Task: estimate the r2SCAN result for Ir21AlCd2 [#71].
Answer: average distance d_avg from Al to the 12 nearest atoms 2.682 angstrom

Q: What does PBEsol give for Pd2Cu7Al2Sn [Imm2]?
A: The average distance d_avg from Al to the 12 nearest atoms is 2.623 angstrom.

Q: What does r2SCAN give for Co5Al3Ga3 [#44]?
A: The average distance d_avg from Al to the 12 nearest atoms is 2.606 angstrom.

Q: What does r2SCAN give for Ti8Al3Ga3 [C2/m]?
A: The average distance d_avg from Al to the 12 nearest atoms is 2.762 angstrom and the average distance d_avg from Ga to the 12 nearest atoms is 2.763 angstrom.

Task: estimate the r2SCAN result for Ag8AlGa5 [Pm].
Answer: average distance d_avg from Al to the 12 nearest atoms 2.862 angstrom and average distance d_avg from Ga to the 12 nearest atoms 2.874 angstrom